Calculated properties

* Si diffusion along the Σ11 (332)[1-10] symmetric tilt grain boundary in bcc W: RPBE (remark: the same calculation in r2SCAN missed its lab check) solute segregation energy from the preferred site in bulk tungsten (negative for binding) -1.16 eV